When Al<sub>Ti</sub><sup>×</sup> (site 2 of 3) in Al<sub>2</sub>Ti<sub>5</sub>N<sub>3</sub> in R-3m, #166 (simulation box of 40 atoms) is calculated with r²SCAN+rVV10, the density of states within about 0.4 eV of the Fermi level is 0.427 states/eV per atom.

When Pt<sub>7</sub>SbS<sub>8</sub> in C2, #5 (dopants on nearby sites) is calculated with DFT-r2SCAN (remark: doubtful), the interaction energy of the pair (negative for attraction) is -1.221 eV.

We ran DFT (LDA) on an isolated sheet of ordered MoS<sub>1.5</sub>Te<sub>0.5</sub> in Pmc2<sub>1</sub>, #26 (3-layer slab) (remark: doubtful) and found that its work function is 5.89 eV.

When v<sub>S</sub><sup>×</sup> (site 4 of 4) in Sn<sub>4</sub>S<sub>4</sub>Se<sub>3</sub>Te in Pm, #6 (24-atom host supercell, chemical potentials taken from the elemental phases) is calculated with r²SCAN+D3(BJ), the formation energy is 1.93 eV.

When Ag<sub>6</sub>SiSO<sub>8</sub> in I4<sub>1</sub>/amd, #141 is calculated with r²SCAN+SOC, the calculated widest gap near the Fermi level is 1.024 eV and the calculated gap between filled and empty levels is 0.090 eV.

We ran r²SCAN+D3(BJ) on an isolated sheet of Sn<sub>2</sub>HfS<sub>6</sub> in C2/m, #12 (1 monolayer) and found that its formation energy is -0.91 eV per atom.

We ran HSE03 on v<sub>Sr</sub><sup>×</sup> (17-fold site) in In<sub>3</sub>Ag<sub>8</sub>Sr<sub>3</sub> in C2/m, #12 (simulation box of 28 atoms) and found that its density of states within about 0.4 eV of the Fermi level is 0.390 states/eV per atom.

We ran WC on CuAgAsO<sub>4</sub> in I-4, #82 (remark: doubtful: the moment doesn't fit the electron count, so bands are partly filled on this k-mesh) and found that its largest spin moment on one atom is 0.540 μB.

When AlCd<sub>2</sub>CuS<sub>4</sub> in I-4, #82 is calculated with DFT-PBEsol (remark: doubtful), the mean electronic relative permittivity is 6.872 and the long-wavelength refractive index (mean over directions) is 2.621.

We ran B3LYP on Pb7S5SeTe in Imm2 and found that its calculated widest gap near the Fermi level is 1.168 eV and its calculated gap between filled and empty levels is 1.168 eV.

When L21 InCu<sub>2</sub>Y (110) (9.2 Å thick film) is calculated with DFT-PBEsol, the density of states within about 0.2 eV of the Fermi level is 0.562 states/eV per atom.

We ran DFT-r2SCAN on V<sub>3</sub>NbN<sub>5</sub> in Cm, #8 and found that its density is 5.910 g/cm³, its mean distance to the nearest neighbour is 1.929 Å, its lattice constant a is 9.266 Å, its lattice constant b is 4.047 Å, its lattice constant c is 6.598 Å and its β of the conventional cell is 134.2 °.